crystal; symmetry; functional; result
orthorhombic sodium gold germanide (Na3AuGe4); Pmmn, #59; r²SCAN; "Bader partial charge averaged over Na sites 0.83 e; Bader partial charge averaged over Au sites -0.92 e; Bader partial charge averaged over Ge sites -0.39 e"
monoclinic C16H14BrNO2; P2_1, #4; r2SCAN+rVV10; "Bader partial charge averaged over C sites 0.18 e; Bader partial charge averaged over H sites 0.06 e; Bader partial charge averaged over O sites -1.16 e; Bader partial charge averaged over N sites -1.30 e; Bader partial charge averaged over Br sites -0.09 e"
trigonal potassium silver molybdenum oxide (K3AgMo2O8); P-3m1, #164; r²SCAN; "Bader partial charge averaged over K sites 0.88 e; Bader partial charge averaged over Ag sites 0.77 e; Bader partial charge averaged over Mo sites 2.65 e; Bader partial charge averaged over O sites -1.09 e"
rhombohedral titanium bismuth nitride (Ti6BiN); R-3m, #166; r²SCAN; "Bader partial charge averaged over Ti sites 0.62 e; Bader partial charge averaged over Bi sites -1.58 e; Bader partial charge averaged over N sites -2.13 e"
tetragonal Zr-Ti-Pd compound Zr6TiPd; I4/mmm, #139; r²SCAN; "Bader partial charge averaged over Zr sites 0.30 e; Bader partial charge averaged over Ti sites 0.22 e; Bader partial charge averaged over Pd sites -2.01 e"
triclinic C10H16Cu3N10Zn; P-1, #2; r2SCAN+rVV10; "Bader partial charge averaged over Cu sites 0.80 e; Bader partial charge averaged over Zn sites 1.36 e; Bader partial charge averaged over C sites 0.59 e; Bader partial charge averaged over N sites -1.35 e; Bader partial charge averaged over H sites 0.24 e"
orthorhombic indium aluminum fluoride (In3AlF6); Fmmm, #69; r²SCAN; "Bader partial charge averaged over In sites 0.92 e; Bader partial charge averaged over Al sites 2.63 e; Bader partial charge averaged over F sites -0.90 e"
orthorhombic Y-Ag-Zn compound Y2Ag5Zn5; Pmmm, #47; r²SCAN; "Bader partial charge averaged over Y sites 1.72 e; Bader partial charge averaged over Ag sites -0.61 e; Bader partial charge averaged over Zn sites -0.08 e"
tetragonal strontium cobalt iridium phosphide (SrCoIrP2); I-4m2, #119; r²SCAN; "Bader partial charge averaged over Sr sites 1.41 e; Bader partial charge averaged over Co sites 0.23 e; Bader partial charge averaged over Ir sites -0.56 e; Bader partial charge averaged over P sites -0.54 e"
orthorhombic Er-Cd compound ErCd3; Cmcm, #63; r²SCAN; "Bader partial charge averaged over Er sites 1.45 e; Bader partial charge averaged over Cd sites -0.48 e"
monoclinic neodymium iridium oxide (Nd3IrO7); P2_1/c, #14; r²SCAN; "Bader partial charge averaged over Nd sites 2.21 e; Bader partial charge averaged over Ir sites 2.02 e; Bader partial charge averaged over O sites -1.24 e"
tetragonal Sn5TeSe4; I4, #79; r2SCAN+rVV10; "Bader partial charge averaged over Sn sites 0.86 e; Bader partial charge averaged over Te sites -0.69 e; Bader partial charge averaged over Se sites -0.90 e"
rhombohedral thallium plutonium oxide (Tl6PuO12); R-3, #148; r²SCAN; "Bader partial charge averaged over Tl sites 1.59 e; Bader partial charge averaged over Pu sites 2.73 e; Bader partial charge averaged over O sites -1.02 e"
trigonal strontium palladium platinum silicide (SrPdPt2Si2); P-3m1, #164; r²SCAN; "Bader partial charge averaged over Sr sites 1.45 e; Bader partial charge averaged over Pd sites -0.14 e; Bader partial charge averaged over Pt sites -1.57 e; Bader partial charge averaged over Si sites 0.92 e"
C5H7N3O2; P-1; r2SCAN+rVV10; "Bader partial charge averaged over C sites 0.66 e; Bader partial charge averaged over H sites 0.10 e; Bader partial charge averaged over O sites -1.19 e; Bader partial charge averaged over N sites -0.53 e"
tetragonal Ti-Ru-In compound Ti2RuIn; P4/mmm, #123; r²SCAN; "Bader partial charge averaged over Ti sites 1.21 e; Bader partial charge averaged over Ru sites -1.63 e; Bader partial charge averaged over In sites -0.78 e"
triclinic C9H9N3O5; P-1, #2; r2SCAN+rVV10; "Bader partial charge averaged over C sites 0.28 e; Bader partial charge averaged over H sites 0.13 e; Bader partial charge averaged over O sites -0.63 e; Bader partial charge averaged over N sites -0.18 e"
tetragonal Au2InGeTe4; I-4, #82; r2SCAN+rVV10; "Bader partial charge averaged over Au sites -0.26 e; Bader partial charge averaged over In sites 0.78 e; Bader partial charge averaged over Ge sites 0.41 e; Bader partial charge averaged over Te sites -0.17 e"
hexagonal Ti-Nb-Zn compound Ti2NbZn6; P6/mmm, #191; r²SCAN; "Bader partial charge averaged over Ti sites 1.20 e; Bader partial charge averaged over Nb sites 0.85 e; Bader partial charge averaged over Zn sites -0.54 e"
ScZrZn4; Immm; r²SCAN; "Bader partial charge averaged over Sc sites 1.53 e; Bader partial charge averaged over Zr sites 1.32 e; Bader partial charge averaged over Zn sites -0.71 e"
Li3Ba2US6; C2/m; r2SCAN+rVV10; "Bader partial charge averaged over Li sites 0.90 e; Bader partial charge averaged over Ba sites 1.48 e; Bader partial charge averaged over U sites 2.17 e; Bader partial charge averaged over S sites -1.30 e"
orthorhombic titanium chromium silicide (TiCrSi); Pnma, #62; r²SCAN; "Bader partial charge averaged over Ti sites 1.29 e; Bader partial charge averaged over Cr sites 0.24 e; Bader partial charge averaged over Si sites -1.53 e"
monoclinic holmium sulfide (Ho5S7); C2/m, #12; r²SCAN; "Bader partial charge averaged over Ho sites 1.92 e; Bader partial charge averaged over S sites -1.37 e"
Pr2Fe2O3Se2; I4/mmm; r²SCAN; "Bader partial charge averaged over Pr sites 2.12 e; Bader partial charge averaged over Fe sites 1.14 e; Bader partial charge averaged over O sites -1.37 e; Bader partial charge averaged over Se sites -1.21 e"
rhombohedral KBe2(BO3)F2; R-3c, #167; r²SCAN; "Bader partial charge averaged over K sites 0.91 e; Bader partial charge averaged over Be sites 1.77 e; Bader partial charge averaged over B sites 2.43 e; Bader partial charge averaged over O sites -1.69 e; Bader partial charge averaged over F sites -0.90 e"
BaCu4Al2; I4/mcm; r²SCAN; "Bader partial charge averaged over Ba sites 1.14 e; Bader partial charge averaged over Cu sites -0.80 e; Bader partial charge averaged over Al sites 1.02 e"
RbEuGeS4; P21; r2SCAN+rVV10; "Bader partial charge averaged over Rb sites 0.84 e; Bader partial charge averaged over Eu sites 1.79 e; Bader partial charge averaged over Ge sites 1.40 e; Bader partial charge averaged over S sites -1.01 e"
tetragonal La2Sb2TeS; P4mm, #99; r2SCAN+rVV10; "Bader partial charge averaged over La sites 1.71 e; Bader partial charge averaged over Sb sites -0.49 e; Bader partial charge averaged over Te sites -1.12 e; Bader partial charge averaged over S sites -1.32 e"
monoclinic rubidium lithium protactinium telluride (Rb3LiPa2Te6); C2/m, #12; r2SCAN+rVV10; "Bader partial charge averaged over Rb sites 0.78 e; Bader partial charge averaged over Li sites 0.91 e; Bader partial charge averaged over Pa sites 1.94 e; Bader partial charge averaged over Te sites -1.19 e"
rhombohedral cesium cerium yttrium sulfide (Cs4CeY3S8); R-3m, #166; r2SCAN+rVV10; "Bader partial charge averaged over Cs sites 0.79 e; Bader partial charge averaged over Ce sites 1.88 e; Bader partial charge averaged over Y sites 2.04 e; Bader partial charge averaged over S sites -1.39 e"
tetragonal uranium gold silicide (UAu2Si2); I4/mmm, #139; r²SCAN; "Bader partial charge averaged over U sites 1.61 e; Bader partial charge averaged over Au sites -0.84 e; Bader partial charge averaged over Si sites 0.03 e"
trigonal potassium vanadium chloride (K6V3Cl14); P3, #143; r2SCAN+U+rVV10; "Bader partial charge averaged over K sites 0.86 e; Bader partial charge averaged over V sites 1.64 e; Bader partial charge averaged over Cl sites -0.72 e"